Compound & Space group & Method & Formation energy per atom [eV atom⁻¹] \\
\hline
CaMg₅GaSn & C2/c, #15 & PET-MAD-S 1.6 (machine-learned potential) & -0.25 \\